Simulation summary

crystal & space group & case & theory & remark & result & observed \\
\hline
MoIrCoNi & Pmmm & - & SevenNet-l3i5 (machine-learned potential) & - & shear modulus (Hill average) 92.20 GPa; Young's modulus (Hill average) 247.8 GPa; Poisson's ratio (Hill average) 0.344; longitudinal speed of sound in a polycrystal 5.433 km/s; transverse speed of sound in a polycrystal 2.651 km/s; elastic Debye temperature 378.6 K & - \\
KAgSiF$_6$ & F-43m & - & PBE & - & shear modulus (Hill average) 9.82 GPa; Young's modulus (Hill average) 27.19 GPa; elastic constant C11 57.63 GPa; elastic constant C12 29.86 GPa; elastic constant C44 7.77 GPa & - \\
Sc$_2$OSeTe & Cm & - & MACE-MPA-0 (machine-learned potential) & doubtful: the cells may differ in a second way, such as a distortion that only some of them made, so their differences needn't come from the stated change & shear modulus (Hill average) 32.27 GPa; Young's modulus (Hill average) 83.67 GPa; energy relative to the R3m order -0.154 meV/atom; Poisson's ratio (Hill average) 0.296; longitudinal speed of sound in a polycrystal 4.687 km/s; transverse speed of sound in a polycrystal 2.522 km/s & - \\
Cd3SeTe2 & Imm2 & on the lattice of Hg3SeTe2 & Stillinger-Weber (force field) & - & shear modulus (Hill average) 22.89 GPa; Young's modulus (Hill average) 58.89 GPa; Poisson's ratio (Hill average) 0.286; longitudinal speed of sound in a polycrystal 3.615 km/s; transverse speed of sound in a polycrystal 1.978 km/s; elastic Debye temperature 207.3 K & - \\
fluorite-type AuIn$_2$ & - & - & SevenNet-0 (machine-learned potential) & - & shear modulus (Hill average) 8.59 GPa; Young's modulus (Hill average) 24.28 GPa; elastic constant C11 59.67 GPa; elastic constant C12 40.32 GPa; elastic constant C44 7.94 GPa; Poisson's ratio (Hill average) 0.413 & - \\
CaCdPF & P4/nmm & - & WC & - & shear modulus (Hill average) 30.31 GPa; Young's modulus (Hill average) 78.81 GPa; elastic constant C11 136.3 GPa; elastic constant C12 29.87 GPa; elastic constant C13 44.25 GPa & - \\
SiC & P-6m2 & started as P-6m2 & GFN1-xTB (tight binding) & - & shear modulus (Hill average) 34.84 GPa; Young's modulus (Hill average) 91.14 GPa; elastic constant C11 426.8 GPa; elastic constant C12 191.9 GPa; elastic constant C13 4.34 GPa & SiC (alpha, P63mc): shear modulus 178 GPa (ceramic, 298 K, sintered, >98 wt% SiC, bulk density 3.14-3.18 g/cm3); SiC (α, P63mc): Young's modulus 490 GPa (single crystal, whisker, tensile modulus along whisker axis) \\
CdZnSc$_4$O$_8$ & F-43m & - & MACE-MPA-0 (machine-learned potential) & - & shear modulus (Hill average) 58.04 GPa; Young's modulus (Hill average) 153.5 GPa; elastic constant C11 195.0 GPa; elastic constant C12 118.4 GPa; elastic constant C44 76.71 GPa; Poisson's ratio (Hill average) 0.322 & - \\
In$_2$GaAs$_3$ & P3m1 & on the lattice of In2GaP3 & PBEsol & - & shear modulus (Hill average) 29.03 GPa; Young's modulus (Hill average) 79.02 GPa; elastic constant C11 138.8 GPa; elastic constant C12 72.59 GPa; elastic constant C13 68.73 GPa; elastic constant C33 156.6 GPa & - \\
Sc$_5$CoSb$_3$ & P6$_3$/mcm & - & MACE-MPA-0 (machine-learned potential) & - & shear modulus (Hill average) 34.74 GPa; Young's modulus (Hill average) 89.07 GPa; elastic constant C11 134.6 GPa; elastic constant C12 60.49 GPa; elastic constant C13 35.51 GPa; elastic constant C33 96.68 GPa & - \\
LaYMn2O6 & P-3m1 & - & SevenNet-l3i5 (machine-learned potential) & - & shear modulus (Hill average) 56.26 GPa; Young's modulus (Hill average) 149.3 GPa; elastic constant C11 198.2 GPa; elastic constant C12 103.6 GPa; elastic constant C13 117.5 GPa; elastic constant C33 225.0 GPa & - \\
Al$_3$As$_2$Sb & I-4m2 & - & r²SCAN & - & shear modulus (Hill average) 40.08 GPa; Young's modulus (Hill average) 100.7 GPa; elastic constant C11 129.6 GPa; elastic constant C12 25.81 GPa; elastic constant C13 50.57 GPa & - \\